{"formula": "Sc₂ON", "sg": "R3̄m, No. 166", "xc": "r²SCAN", "computed bandgap [eV]": 0.00}
{"formula": "LiGeBS₄", "sg": "I4̄, No. 82", "xc": "r2SCAN+rVV10", "atomic volume [Å³ per atom]": 18.2}
{"formula": "HgVO₃", "sg": "P1̄, No. 2", "xc": "r2SCAN+D4", "lowest zone-center optical phonon frequency [cm-1]": 44, "max. Gamma-point phonon frequency (incl. LO/TO splitting) [cm-1]": 1023, "smallest principal static dielectric constant": 11.23}
{"formula": "PbSbTe₂", "sg": "P4/mmm, No. 123", "xc": "r²SCAN", "net spin moment [μB per atom]": 0.00}